Simulation summary

zircon-type holmium chromate(V) was studied in DFT-PBEsol (remark: doubtful), where its calculated band gap Eg equals 0.00 eV.
Au4In5Sn3 [I-42m] was studied in DFT-HSE06, where its calculated band gap Eg equals 0.00 eV.
Within DFT-HSE06, the Pd₃Au₂In₂Sn(11-20) surface [R3m] (11.1 Å thick) is found to have a calculated band gap Eg of 0.00 eV.
the La₅Ga₂(001) surface [C2/c] (4.3 Å thick) was studied in DFT-HSE06, where its calculated band gap Eg equals 0.00 eV.
Within DFT-PBEsol, the Ca₃CrN₃(001) surface [Cmcm] (5.0 Å thick) (remark: doubtful: the gap is so narrow that the bands may be crossed or inverted) is found to have a calculated band gap Eg of 0.02 eV.
The (010) surface of Sr3Ir2Ga4 [C2/m] (8.9 Å film) was studied in HSE12s, where its calculated band gap Eg equals 0.00 eV.
Within SCAN+rVV10, the CaIr₂Sn₂(110) surface [P4/nmm] (4.4 Å thick) is found to have a calculated band gap Eg of 0.00 eV.
Within DD-RSH-CAM, CaMgTi2O6 [Pmn21] is found to have a calculated band gap Eg of 5.12 eV.